DFT results

At the DFT (LDA) level, Gd,Ga-codoped t-ZrO₂ (P42/nmc) with 3.12% Gd and 3.12% Ga on the cation sublattice and 1.56% of O sites vacant for charge compensation (zero stress, one Zr₃₀GdGaO₆₃ special quasirandom structure (SQS)) (remark: not checked against measurements) shows a shortest edge of the pseudocubic cell of 5.038 Å, a middle edge of the pseudocubic cell of 5.043 Å and a longest edge of the pseudocubic cell of 5.102 Å.
According to r2SCAN with semicore states, a Ga atom (bonded to 5 O at 1.86 to 2.29 Å) in amorphous InGaZnO4 of low density (5.53 g/cm³) (defect-free, quenched sample 3) (remark: such values missed their lab check; a learned potential made the glass) has a quadrupole coupling C_Q of ⁷¹Ga of -26.7 MHz.
At the r2SCAN+rVV10//rev-vdW-DF2 level, CH₂CHCH/Rh(111) (remark: the same calculation in rev-vdW-DF2 missed its lab check; the slab's lower magnetic state isn't used) shows a formation energy (against CH4(g) and H2(g)) of 2.42 eV.
According to r2SCAN+rVV10, rock salt Al0.67Sc0.33N with In on 4.17% of the cation sites (stress-free, one quasi-random Al30Sc16In2N48 cell) has a volume per cation site of 19.08 Å³.
At the scalar-relativistic LDA level, a pair of neutral V and Cr atoms in vacuum (lowest-energy state found, separate α and β spatial orbitals) (remark: unlike r2SCAN's) shows a net number of unpaired spins (0.35 Å apart) of 1.
At the r2SCAN-D4//ωB97X-D3(BJ) level, gaseous RhOCl (name: chlorooxorhodium) (remark: not checked against measurements) shows a vertical ionization energy of 9.81 eV, a vertical electron affinity of 2.38 eV, an adiabatic electron affinity of 2.78 eV and an anion vertical detachment energy of 3.07 eV.
At the RPBE//rev-vdW-DF2 level, an atomic H adlayer on the Mo/Si-terminated (110) surface of tetragonal MoSi₂ (A = 1.25 nm²) (remark: not checked against measurements) shows a mean formation energy per adsorbate (0.8 per nm², against H2(g)) of -0.09 eV, a mean formation energy per adsorbate (2.4 per nm², against H2(g)) of -0.11 eV, a mean formation energy per adsorbate (5.6 per nm², against H2(g)) of -0.11 eV, a mean formation energy per adsorbate (8.0 per nm², against H2(g)) of -0.12 eV, a mean formation energy per adsorbate (11.2 per nm², against H2(g)) of -0.13 eV and a mean formation energy per adsorbate (13.6 per nm², against H2(g)) of -0.09 eV.
At the DD-PBE0 level, the nitrogen-on-oxygen substitutional defect in amorphous indium-gallium-zinc oxide (In:Ga:Zn molar ratio of 2:3:1) (O site with bonds to Ga (1.85, 2.02 Å) and In (2.09 Å) before defect formation, εF at the CBM, μ = ½E(N₂) and ½E(O₂)) (remark: a learned potential made the glass; not checked against measurements, and a related check on crystals missed; one site in one model) shows a formation energy (charge +1) of 5.42 eV.
At the r2SCAN ΔSCF level, a carbon atom occupying an oxygen lattice site (C_O) in alpha-aluminium oxide (charge -2, atom: Al with 3 O at 1.79 to 1.85 Å and 1 C at 1.98 Å, part of the defect) (remark: such values missed their lab check, which had only other elements) shows a core-level Al 2p binding-energy shift (relative to the perfect crystal) of -1.54 eV, an initial-state part of the Al 2p shift (relative to the perfect crystal) of -1.29 eV and a final-state (screening) part of the Al 2p shift (relative to the perfect crystal) of -0.25 eV.
According to RPBE on rescaled r2SCAN geometries, a suspended (112̄0)-oriented film, 1.76 nm in thickness, of ruthenium metal (space group P6₃/mmc, hexagonal) (number of atomic layers N = 13) (remark: functionals differ widely on its moments) has a largest atomic magnetic moment of 0.47 μB, a lowest atomic magnetic moment (negative if opposed to the largest) of -0.01 μB and a net sum of the atomic magnetic moments (per 26-atom cell) of 1.88 μB.
According to harmonic transition-state theory on optB88-vdW//rev-vdW-DF2, cleavage of chlorine from surface-bound AlBr₂Cl, with AlBr₂ and Cl both staying adsorbed, on Al₃Ti(110) terminated by aluminum (remark: the same calculation in rev-vdW-DF2 missed its lab check on barriers) has a log10 of the forward rate constant in s⁻¹ (200 °C) of 10.6, a log10 of the forward rate constant in s⁻¹ (300 °C) of 11.0, a log10 of the forward rate constant in s⁻¹ (400 °C) of 11.3, a log10 of the backward rate constant in s⁻¹ (300 °C, per site at unit coverages) of 11.9 and a log10 of the reaction probability per collision from the gas (300 °C) of 0.0.
According to r2SCAN+rVV10//rev-vdW-DF2, the reaction SiF2I* → SiF2* + I* on Co/Si-terminated CoSi(100) (remark: not checked against measurements; the slab's lower magnetic state isn't used) has a reaction energy (each species adsorbed separately) of 0.17 eV.
At the rev-vdW-DF2//r2SCAN+rVV10 level, a neutral B atom on Ge's site in Ge(001) surface with a 2×1 surface unit cell and Cl termination (surface supercell of 1.28 nm²) (remark: r2SCAN+rVV10 missed its lab check) shows a segregation energy from the ninth atomic layer to the sixth atomic layer (negative if favourable) of -0.01 eV and a segregation energy from the ninth atomic layer to the top atomic layer, with that site's Cl gone to the gas as ½ Cl2 (negative if favourable) of 2.33 eV.
According to r2SCAN+rVV10, centrosymmetric orthorhombic HfO₂ (Pbcn) (on a (111) polar-phase template at +2% epitaxial strain, each phase in its own minimum-energy orientation) has an effective coordination number of Hf of 5.8, a mean bond length of Hf of 2.085 Å, an effective coordination number of O of 2.9 and a mean bond length of O of 2.085 Å.
At the HSE06-D3(BJ)//r2SCAN+rVV10 with a ωB97M-V cluster correction level, the etch step (*Ge)2(*GeH)GeH + H2(g) → (*Ge)(*GeH)GeH2 + *GeH (H2 breaking the Ge-Ge back bond) on H-Ge(100) surface (2×1, 1 H on each dimer atom) (in-plane cell area of 1.28 nm²) (remark: r2SCAN+rVV10 missed its lab check on barriers) shows an activation barrier (from the adsorbed state) of 2.90 eV, a transition-state energy (relative to the separated reactants) of 2.82 eV, a reverse barrier of 2.12 eV and an overall barrier (largest rise from any state to a later one) of 2.90 eV.
According to r2SCAN (VASP), Na occupying an interstitial site at an APB on the (110) plane of gallium(III) phosphide (space group F4̄3m, cubic) (with a lateral rigid-body translation from the ideal structure, +1 charge state, with respect to its preferred site in the bulk) (remark: not checked against measurements) has a site energy (6.8 Å from the fault's middle, beside 4 P) of 0.166 eV and a site energy (8.7 Å from the fault's middle, beside 4 P) of 0.166 eV.
At the transition-state theory on r2SCAN-D4//PBE0-D3(BJ) level, the gas-phase reaction Mo(OiPr)4 → MoH(OiPr)3 + Me2CO (remark: not checked against measurements; the saddle lies below the separated products; a ground state's spin is unsure) shows a log10 of the high-pressure rate constant in s⁻¹ (200 °C) of 1.1, a log10 of the high-pressure rate constant in s⁻¹ (300 °C) of 3.2 and a log10 of the high-pressure rate constant in s⁻¹ (400 °C) of 4.8.
At the RPBE ΔSCF on r2SCAN+rVV10 geometries level, a C atom (bonded to O and Mo, and to Ni of the surface) of intact adsorbed Mo(CO)6 on clean NiSi(010) slab (Miller indices referred to the Pnma cell with b shortest) (θ = 0.89 nm⁻²) (remark: its lab check passed, but had no case like this; the thin slab distorts; the surface is metastable, as it has a lower form; at best metastable, as a reacted form is lower; a bond of the surface opens) shows a core-level C 1s binding energy (from the Fermi level, calibrated to one measured line) of 285.25 eV.
At the PBEsol + Boltzmann transport with a constant mean free path level, BaAu₂Sn₂ (space group P4/nmm, tetragonal) (geometry optimized at the r²SCAN level) (remark: the same calculation in r2SCAN missed its lab check; so anisotropic that a polycrystal's value can lie far from the mean) shows an ordinary weak-field Hall coefficient at 295 K (negative if electron-like) (field along a) of 4.44 ×10⁻¹⁰ m³/C, an ordinary weak-field Hall coefficient at 295 K (negative if electron-like) (field along c) of -1.74 ×10⁻¹⁰ m³/C and an ordinary weak-field Hall coefficient at 295 K (negative if electron-like) (averaged over directions) of 2.38 ×10⁻¹⁰ m³/C.
At the LAK on r2SCAN geometries level, InGaZnO₄ in the R3m structure with 11.1% Nb occupancy of the In positions (dopant density 1.4×10²¹ cm⁻³) (crystal with separate Ga and Zn layers, neutral dopants in a periodic supercell, undoped r2SCAN lattice parameters, Cs site symmetry, without SOC) (remark: not checked against measurements; another form is close in energy, and other methods may prefer it) shows a mean energy of the second-lowest minority-spin Nb d level in the conduction band (above the valence band edge) of 4.66 eV, a bottom of the second-lowest minority-spin Nb d level in the conduction band (above the valence band edge) of 4.42 eV, a top of the second-lowest minority-spin Nb d level in the conduction band (above the valence band edge) of 4.87 eV, a filling of the second-lowest minority-spin Nb d level in the conduction band of 0.0 % and a share on Nb of the second-lowest minority-spin Nb d level in the conduction band of 58 %.
According to LAK ΔSCF on r2SCAN geometries, a Ga atom (neighbours O at 1.83, 1.85 and 1.89 Å; H at 1.57 Å; nearest metal Ga at 3.00 Å; 1.57 Å from the defect) at an O vacancy holding one H (charge +1; as H on metal; the missing O was bonded to 2 Ga and 2 Zn; nearest metals Ga at 1.8 Å, Zn at 2.1 Å, Ga at 2.4 Å, Zn at 2.6 Å and Ga at 3.4 Å) in amorphous Ga-Zn oxide (Ga:Zn = 2:1) (remark: not checked against measurements; a learned potential made the glass; without the cell's charged background, about 0.2 eV higher per unit of positive charge) has a core-level Ga 2p binding-energy shift (relative to its element's mean in the defect-free film) of -0.10 eV.
According to r2SCAN+rVV10, Ni substituting for Si at the coincidence interface of Pnma NiSi(010) with two sheets of graphene (substituting on the most open Si site, one antisite atom per 1.13 nm², matched at 4:21 surface cells, rotated by 12.6°, graphene strained by 2.4% and 1%) (remark: not checked against measurements; an idealized interface, with no sites tried inside the graphene; the antisite atom relaxes over 1 Å off that site) has a segregation energy from a substitutional site in bulk NiSi (negative if bound) of -0.03 eV.
At the r2SCAN ΔSCF level, a Ga atom (neighbours O at 1.87, 1.90 and 2.00 Å; H at 1.58 Å; nearest metal In at 3.05 Å; 1.58 Å from the defect) at an O vacancy holding one H (charge +1; as H on metal; the missing O was bonded to 1 In and 2 Ga; nearest metals Ga at 1.8 Å, In at 2.3 Å, Ga at 2.7 Å, In at 3.6 Å and In at 3.6 Å) in a-InGaZnO (In:Ga:Zn = 4:1:1) (remark: not checked against measurements; a learned potential made the glass; without the cell's charged background, about 0.2 eV higher per unit of positive charge) shows a core-level Ga 2p binding-energy shift (relative to its element's mean in the defect-free film) of 0.02 eV.
According to r2SCAN+rVV10, SiMe2(NMe2)2 adsorbed on Si0.5Ge0.5(100)-(2×1), with one Cl on each dimer atom (coverage 0.82 × 10¹⁴ cm⁻², molecular state) (remark: the gap nearly closes, so it's sensitive to the cell and method; one random arrangement of the alloy) has a deformation energy of the surface of 0.00 eV, a deformation energy of the adsorbate of 0.04 eV, an interaction energy of the deformed adsorbate and surface of -0.51 eV and a nonlocal dispersion term of the adsorption energy of -0.37 eV.
According to DFT-PBEsol, layered hexagonal (held flat) Al0.83Sc0.17N with compensating vacancies on 2.08% of the cation sites and compensating vacancies on 2.08% of the N sites (stress-free, one quasi-random Al39Sc8N47 cell) (remark: not checked against measurements) has an energy relative to the wurtzite phase of 81.3 meV per formula unit.
At the PBEsol on r2SCAN geometries level, slip by 1/6[11-2] on (111) in BAs (space group F-43m) (in the glide set, under 2% compressive biaxial strain in the plane) (remark: not checked against measurements) shows a unstable stacking fault energy (relaxed only along the normal) of 2545 mJ/m² and a fault energy after the whole slip (relaxed only along the normal) of -16.1 mJ/m².
According to PBE0-D3(BJ)//ωB97X-D3(BJ), the gas-phase dissociative ionization e⁻ + RuCp2 → RuCp⁺ + Cp + 2 e⁻ (remark: not checked against measurements) has a thermochemical threshold energy at 0 K of 11.59 eV.
According to HSE06 ΔSCF on r2SCAN geometries, an O atom (of a hydroxyl; neighbours In at 2.20 Å (which has 6 O), In at 2.24 Å (6 O); H at 0.970 Å; 0.97 Å from the defect) at interstitial H (charge -1; as a hydroxyl; nearest metals In at 2.6 Å, In at 2.6 Å, In at 3.2 Å, Ga at 3.3 Å and Zn at 3.7 Å) in a-InGaZnO (In:Ga:Zn = 3:1:1) (remark: a learned potential made the glass; metals trap two of the electrons, and in HSE06 such forms are almost never as stable as charge +1; without the cell's charged background, about 0.2 eV higher per unit of positive charge) has a core-level O 1s binding-energy shift (relative to its element's mean in the defect-free film) of 1.48 eV.
At the CCSD(T)//ωB97X-D3(BJ) level, dissociative electron ionisation of an isolated CuO₂ molecule giving neutral CuO, O⁺ and 2 outgoing electrons (remark: not checked against measurements; a ground state's spin is unsure) shows a thermochemical threshold energy at 0 K of 15.96 eV.
At the transition-state theory on r2SCAN+rVV10 level, the reaction [C5H7O2]* + MoOF4 → F* + [C5H7O2]MoOF3* at a full inhibitor layer of acetylacetone (enol) (bound by Hacac → C5H7O2* + ½ H2; 3.3 per nm²) on Mo (110), bare (10 Pa gas pressure, 1.54 nm² cell) (remark: not checked against measurements; each molecule is taken to wait as the bound ion; from a constrained structure, not a true saddle; the adsorbed precursor is ionized, so this holds only at about one per cell; with estimated vibrations) shows a log10 of the prefactor of the reaction from the adsorbed state in s⁻¹ (400 °C) of 12.0 and a log10 of the rate constant of the reaction from the adsorbed state in s⁻¹ (400 °C) of 6.0.
At the RPBE//rev-vdW-DF2 level, *CF₃C(O)O → *CF₂C(O)O + *F over Cu(111) shows an activation barrier from the adsorbed reactant of 1.67 eV.
According to DFT-r2SCAN, an O atom (bonded to 1 In and 3 Zn; 3.79 Å from the defect) at an O vacancy (charge +2; the missing O was bonded to 2 In and 2 Zn; nearest metals In at 1.6 Å, Zn at 2.8 Å, In at 2.8 Å, Zn at 3.2 Å and Zn at 3.2 Å) in amorphous indium-zinc oxide (1:3 In:Zn) (remark: such values missed their lab check; a learned potential made the glass; includes a lasting rearrangement of the glass) has a quadrupole coupling C_Q of ¹⁷O of -1.67 MHz and a field-gradient asymmetry η of 0.52.